Be2TeO (P-4m2) | PET-OMat-S (machine-learned potential) (remark: doubtful: the cell and its end members may not have kept one structure) | alloy formation enthalpy from the F-43m parent compounds BeTe and BeO: 658.5 meV/atom